Computed values

a FeIr$_{2}$Rh(110) slab in Pmm2 (8.7-Å-thick slab) was studied in HSE06 (remark: not the ground state), where its calculated band gap E$_{g}$ equals 0.00 eV. RuCo2Ni2Al5 in Amm2 was studied in HSE06, where its calculated band gap E$_{g}$ equals 0.00 eV. Ge$_{5}$Se$_{3}$SnTe$_{3}$ in Cm was studied in HSE06, where its calculated band gap E$_{g}$ equals 0.43 eV. Within HSE06, Ba$_{2}$O$_{5}$S in C2 is found to have a calculated band gap E$_{g}$ of 3.32 eV.